With r²SCAN, we obtain for Al8 Mn5 in C2/m a magnetic moment of 0.00 μB/atom.
With r2SCAN+rVV10, we obtain for Ba3Zr2S7 in Cmcm a magnetic moment of 0.00 μB/atom.
With r²SCAN, we obtain for Al1 Ba1 La1 O6 Ti1 in P42/mmc a magnetic moment of 0.00 μB/atom.
Calculations on Br1 Hf1 Lu1 O3 in P21/c with r²SCAN yield a magnetic moment of 0.00 μB/atom.
With r²SCAN, we obtain for Ba1 La2 O4 in P21/m a magnetic moment of 0.00 μB/atom.
With r²SCAN, we obtain for Cu1 Mo4 Na7 O16 in P2/m a magnetic moment of 0.00 μB/atom.
Calculations on As7 Be8 Mn1 Na7 O32 Si1 in I-4 with r²SCAN (remark: the magnetic order is undecided) yield a magnetic moment of 0.09 μB/atom.
Calculations on Ba1 H1 Lu1 O2 in P31 with HSEsol yield a magnetic moment of 0.00 μB/atom.
Calculations on Cs1 Li1 Te1 in P4/nmm with r2SCAN+rVV10 yield a magnetic moment of 0.00 μB/atom.
Calculations on Co1 Mn1 O10 Si2 Sr2 in P21 with r²SCAN yield a magnetic moment of 0.00 μB/atom.
Calculations on ordered Zr0.5Ti0.5Se2 in P2/m with rev-vdW-DF2 yield a magnetic moment of 0.00 μB/atom.
With r²SCAN, we obtain for Ta3W2Sb2 in I4/mmm a magnetic moment of 0.00 μB/atom.